First-principles data

| Formula | Space group | Functional | Result |
|---|---|---|---|
| rhombohedral C3Si4Ge7 | R3m | DFT (PBEsol) | elastic modulus C33 245.6 GPa; elastic modulus C44 59.21 GPa; Poisson's ratio νH in the Hill approximation 0.233; Vickers hardness HV from an empirical formula 9.637 GPa; longitudinal sound velocity vl (polycrystalline) 6.348 km/s; transverse elastic wave velocity in the polycrystal 3.747 km/s |
| tetragonal ordered K0.5Rb0.5CaAs0.5Sb0.5 | P4mm | DFT (PBEsol) | elastic modulus C33 33.96 GPa; elastic modulus C44 5.56 GPa; Poisson's ratio νH in the Hill approximation 0.298; longitudinal sound velocity vl (polycrystalline) 3.338 km/s; transverse elastic wave velocity in the polycrystal 1.791 km/s; Debye temperature from elastic constants 180.2 K |
| tetragonal Rh3IrAl4 | P4/mmm | DFT (PBEsol) | elastic modulus C33 348.9 GPa; elastic modulus C44 124.7 GPa; Poisson's ratio νH in the Hill approximation 0.281; longitudinal sound velocity vl (polycrystalline) 6.232 km/s; transverse elastic wave velocity in the polycrystal 3.442 km/s; Debye temperature from elastic constants 483.3 K |
| tetragonal Ti2V2Ir | I4/mmm | DFT (PBEsol) | elastic modulus C33 310.7 GPa; elastic modulus C44 74.70 GPa; isotropically averaged Drude plasma energy 4.383 eV; in-plane Drude plasma frequency 5.023 eV; intraband plasma energy for polarisation parallel to the c axis 2.675 eV; ρ × λ (directional average) 8.570 10⁻¹⁶ Ω m² |
| hexagonal NbVRuC | P-6m2 | DFT (PBEsol) | elastic modulus C33 485.3 GPa; elastic modulus C44 47.38 GPa; Poisson's ratio νH in the Hill approximation 0.361; longitudinal sound velocity vl (polycrystalline) 6.539 km/s; transverse elastic wave velocity in the polycrystal 3.045 km/s; Debye temperature from elastic constants 442.0 K |
| LuY4 | I4/m | DFT (PBEsol) | elastic modulus C33 64.06 GPa; elastic modulus C44 35.34 GPa; isotropically averaged Drude plasma energy 3.897 eV; in-plane Drude plasma frequency 3.712 eV; intraband plasma energy for polarisation parallel to the c axis 4.241 eV; ρ × λ (directional average) 11.79 10⁻¹⁶ Ω m² |
| tetragonal ordered Hf0.5Ti1.5Cu | P4mm | DFT (PBEsol) | elastic modulus C33 173.9 GPa; elastic modulus C44 83.47 GPa; isotropically averaged Drude plasma energy 3.202 eV; in-plane Drude plasma frequency 3.388 eV; intraband plasma energy for polarisation parallel to the c axis 2.793 eV; ρ × λ (directional average) 17.31 10⁻¹⁶ Ω m² |
| tetragonal Ag4NiAu | P4/mmm | HSE06 hybrid DFT | elastic modulus C33 125.0 GPa; elastic modulus C44 49.84 GPa; Poisson's ratio νH in the Hill approximation 0.367; longitudinal sound velocity vl (polycrystalline) 3.604 km/s; transverse elastic wave velocity in the polycrystal 1.650 km/s; Debye temperature from elastic constants 218.0 K |
| Zr8Sn3Ge | P422 | DFT (PBEsol) | elastic modulus C33 215.9 GPa; elastic modulus C44 94.85 GPa; Poisson's ratio νH in the Hill approximation 0.239; longitudinal sound velocity vl (polycrystalline) 5.324 km/s; transverse elastic wave velocity in the polycrystal 3.120 km/s; Debye temperature from elastic constants 370.1 K |
| tetragonal Mo7Rh | P4/mmm | DFT (PBEsol) | elastic modulus C33 418.4 GPa; elastic modulus C44 104.4 GPa; Poisson's ratio νH in the Hill approximation 0.331; longitudinal sound velocity vl (polycrystalline) 6.269 km/s; transverse elastic wave velocity in the polycrystal 3.149 km/s; Debye temperature from elastic constants 424.8 K |
| tetragonal SrRu2GeP | I4mm | HSE06 hybrid DFT | elastic modulus C33 85.43 GPa; elastic modulus C44 63.15 GPa; Poisson's ratio νH in the Hill approximation 0.171; longitudinal sound velocity vl (polycrystalline) 5.011 km/s; transverse elastic wave velocity in the polycrystal 3.156 km/s; Debye temperature from elastic constants 393.3 K |
| tetragonal BiInO2S | P4mm | BEEF-vdW | elastic modulus C33 117.3 GPa; elastic modulus C44 5.80 GPa; Poisson's ratio νH in the Hill approximation 0.379; longitudinal sound velocity vl (polycrystalline) 3.988 km/s; transverse elastic wave velocity in the polycrystal 1.759 km/s; Debye temperature from elastic constants 220.6 K |
| Ag2Pt3Zn | P4/mmm | DFT (PBEsol) | elastic modulus C33 228.2 GPa; elastic modulus C44 75.86 GPa; Poisson's ratio νH in the Hill approximation 0.364; longitudinal sound velocity vl (polycrystalline) 4.140 km/s; transverse elastic wave velocity in the polycrystal 1.915 km/s; Debye temperature from elastic constants 259.6 K |
| Ta4Nb3 | I4/mmm | r2SCAN meta-GGA | elastic modulus C33 265.3 GPa; elastic modulus C44 48.23 GPa; Poisson's ratio νH in the Hill approximation 0.378; longitudinal sound velocity vl (polycrystalline) 4.430 km/s; transverse elastic wave velocity in the polycrystal 1.962 km/s; Debye temperature from elastic constants 251.4 K |
| tetragonal SrAg2Se2 | I4/mmm | DFT (PBEsol) | elastic modulus C33 106.0 GPa; elastic modulus C44 10.45 GPa; median optical transition energy E_med 3.408 eV; Poisson's ratio νH in the Hill approximation 0.354; longitudinal sound velocity vl (polycrystalline) 3.584 km/s; transverse elastic wave velocity in the polycrystal 1.703 km/s |
| tetragonal ordered PtNiGe0.5Si0.5 | P4mm | DFT (PBEsol) | elastic modulus C33 370.1 GPa; elastic modulus C44 49.30 GPa; isotropically averaged Drude plasma energy 3.542 eV; in-plane Drude plasma frequency 3.708 eV; intraband plasma energy for polarisation parallel to the c axis 3.184 eV; ρ × λ (directional average) 28.95 10⁻¹⁶ Ω m² |
| Ga3AlN3P | P3m1 | HSE06 hybrid DFT | elastic modulus C33 327.1 GPa; elastic modulus C44 69.50 GPa; Poisson's ratio νH in the Hill approximation 0.274; Vickers hardness HV from an empirical formula 12.13 GPa; longitudinal sound velocity vl (polycrystalline) 7.292 km/s; transverse elastic wave velocity in the polycrystal 4.069 km/s |
| rhombohedral Y2RuNi3 | R-3m | DFT (PBEsol) | elastic modulus C33 235.7 GPa; elastic modulus C44 51.20 GPa; Poisson's ratio νH in the Hill approximation 0.341; longitudinal sound velocity vl (polycrystalline) 5.115 km/s; transverse elastic wave velocity in the polycrystal 2.511 km/s; Debye temperature from elastic constants 337.9 K |
| Mg2NbPd3 | P4/mmm | DFT (PBEsol) | elastic modulus C33 159.4 GPa; elastic modulus C44 85.87 GPa; Poisson's ratio νH in the Hill approximation 0.304; longitudinal sound velocity vl (polycrystalline) 5.068 km/s; transverse elastic wave velocity in the polycrystal 2.691 km/s; Debye temperature from elastic constants 358.9 K |
| hexagonal LaGaAl | P63/mmc | HSE06 hybrid DFT | elastic modulus C33 101.2 GPa; elastic modulus C44 57.53 GPa; Poisson's ratio νH in the Hill approximation 0.174; longitudinal sound velocity vl (polycrystalline) 5.222 km/s; transverse elastic wave velocity in the polycrystal 3.281 km/s; Debye temperature from elastic constants 369.5 K |
| rhombohedral HfZrVN2 | R3m | DFT (PBEsol) | elastic modulus C33 406.3 GPa; elastic modulus C44 116.7 GPa; isotropically averaged Drude plasma energy 4.194 eV; in-plane Drude plasma frequency 3.437 eV; intraband plasma energy for polarisation parallel to the c axis 5.398 eV; ρ × λ (directional average) 13.37 10⁻¹⁶ Ω m² |
| trigonal Hf2SnS3Te3 | P3m1 | rVV10 | elastic modulus C33 39.22 GPa; elastic modulus C44 5.56 GPa; Poisson's ratio νH in the Hill approximation 0.310 |
| tetragonal Mg2Hf2Pd | I4/mmm | DFT (PBEsol) | elastic modulus C33 90.38 GPa; elastic modulus C44 58.30 GPa; Poisson's ratio νH in the Hill approximation 0.329; longitudinal sound velocity vl (polycrystalline) 3.515 km/s; transverse elastic wave velocity in the polycrystal 1.776 km/s; Debye temperature from elastic constants 218.8 K |
| hexagonal Ti4AlN2S | P-6m2 | HSE12s | elastic modulus C33 363.8 GPa; elastic modulus C44 152.7 GPa; Poisson's ratio νH in the Hill approximation 0.221; longitudinal sound velocity vl (polycrystalline) 8.744 km/s; transverse elastic wave velocity in the polycrystal 5.233 km/s; Debye temperature from elastic constants 746.2 K |